- a single Pd adatom on Ru(0001), with a full layer of H in fcc hollows, including any reaction with the surface: RPBE (remark: the same calculation in r2SCAN+rVV10 missed its lab check; it reacts with the surface, and a lower structure may well be missing) binding energy against the free atom (positive if bound) 2.36 eV
- single Ag adatom on hydroxylated α-Al2O3(0001), with 15.3 bridging OH per nm², unreacted with the surface: r2SCAN+rVV10 (remark: this method missed its lab check) binding energy against the free atom (positive if bound) 0.64 eV
- isolated W adatom on Ta(110), unreacted with the surface: GGA-PBEsol (remark: the same calculation in r2SCAN+rVV10 missed its lab check) binding energy against the free atom (positive if bound) 7.24 eV
- lone Mo adatom on the bare (001) facet of tetragonal W2N (isotypic with β-Mo2N), unreacted with the surface: RPBE (remark: the same calculation in r2SCAN+rVV10 missed its lab check; rests on an intact structure that is metastable against reacting with the surface; the surface is metastable, as it has a lower form) binding energy against the free atom (positive if bound) 3.82 eV
- Ta_1 on clean InP(110), including any reaction with the surface: GGA-PBEsol (remark: the same calculation in r2SCAN+rVV10 missed its lab check; it reacts with the surface, and a lower structure may well be missing) binding energy against the free atom (positive if bound) 6.42 eV
- isolated Pt adatom on Cu(111), unreacted with the surface: RPBE (remark: the same calculation in r2SCAN+rVV10 missed its lab check) binding energy against the free atom (positive if bound) 3.83 eV
- one Al adatom on H/Si(100)-(2×1) with H–Si–Si–H dimers, including any reaction with the surface: HSE06+D3(BJ)//r2SCAN+rVV10 (remark: the same calculation in r2SCAN+rVV10 missed its lab check; it reacts with the surface, and a lower structure may well be missing) binding energy against the free atom (positive if bound) 1.32 eV
- single Pd adatom on monolayer h-BN, unreacted with the surface: HSE06+D3(BJ)//r2SCAN+rVV10 (remark: the same calculation in r2SCAN+rVV10 missed its lab check) binding energy against the free atom (positive if bound) 0.97 eV
- Ru/β-Si3N4(0001) (single adatom, clean surface), unreacted with the surface: GGA-PBEsol (remark: the same calculation in r2SCAN+rVV10 missed its lab check; the surface is metastable, as it has a lower form) binding energy against the free atom (positive if bound) 6.13 eV
- Ta_1 on clean TiN(100), unreacted with the surface: r2SCAN+rVV10 (remark: this method missed its lab check) binding energy against the free atom (positive if bound) 4.18 eV
- a single W adatom on α-cristobalite SiO2(101) with 4.9 F per nm², unreacted with the surface: r2SCAN+rVV10 (remark: this method missed its lab check; rests on an intact structure that is metastable against reacting with the surface) binding energy against the free atom (positive if bound) 0.26 eV
- isolated Nb atom on a single WSe2 layer, unreacted with the surface: r2SCAN+rVV10 (remark: this method missed its lab check) binding energy against the free atom (positive if bound) 1.68 eV
- W/θ-TaN(0001) (single adatom, clean Ta-terminated surface), unreacted with the surface: RPBE (remark: the same calculation in r2SCAN+rVV10 missed its lab check) binding energy against the free atom (positive if bound) 5.99 eV
- a single Ni adatom on bare WC(0001), ending in W, unreacted with the surface: RPBE (remark: the same calculation in r2SCAN+rVV10 missed its lab check) binding energy against the free atom (positive if bound) 4.11 eV
- single Rh adatom on Si0.5Ge0.5(100)-(2×1), with one H on each dimer atom, including any reaction with the surface: rev-vdW-DF2 (remark: the same calculation in r2SCAN+rVV10 missed its lab check; an atom lies within the surface; it reacts with the surface, and a lower structure may well be missing) binding energy against the free atom (positive if bound) 5.09 eV
- one bismuth atom adsorbed on a graphene sheet, unreacted with the surface: GGA-PBEsol (remark: the same calculation in r2SCAN+rVV10 missed its lab check) binding energy against the free atom (positive if bound) 0.04 eV
- a single Cu adatom on monolayer MoSe2, unreacted with the surface: r2SCAN+rVV10 (remark: this method missed its lab check) binding energy against the free atom (positive if bound) 1.62 eV
- single Ir adatom on a free monolayer of MoS2, with one top S in 16 missing, unreacted with the surface: HSE06+D3(BJ)//r2SCAN+rVV10 (remark: the same calculation in r2SCAN+rVV10 missed its lab check) binding energy against the free atom (positive if bound) 5.51 eV
- Rh_1 on clean GaN(10-10), unreacted with the surface: r2SCAN+rVV10 (remark: this method missed its lab check) binding energy against the free atom (positive if bound) 3.14 eV
- isolated Cu adatom on Ir(111), unreacted with the surface: GGA-PBEsol (remark: the same calculation in r2SCAN+rVV10 missed its lab check) binding energy against the free atom (positive if bound) 3.59 eV
- Ta_1 on clean AlN(10-10), unreacted with the surface: HSE06+D3(BJ)//r2SCAN+rVV10 (remark: the same calculation in r2SCAN+rVV10 missed its lab check) binding energy against the free atom (positive if bound) 4.60 eV
- a single Ir adatom on bare wurtzite ZnO(10-10), unreacted with the surface: HSE06+D3(BJ)//r2SCAN+rVV10 (remark: the same calculation in r2SCAN+rVV10 missed its lab check; rests on an intact structure that is metastable against reacting with the surface) binding energy against the free atom (positive if bound) 2.50 eV
- Ag/1T-HfS2 monolayer (single adatom), unreacted with the surface: rev-vdW-DF2 (remark: the same calculation in r2SCAN+rVV10 missed its lab check) binding energy against the free atom (positive if bound) 1.31 eV
- single Ir adatom on bare hexagonal La2O3(0001), including any reaction with the surface: r2SCAN+rVV10 (remark: this method missed its lab check; it reacts with the surface, and a lower structure may well be missing) binding energy against the free atom (positive if bound) 3.08 eV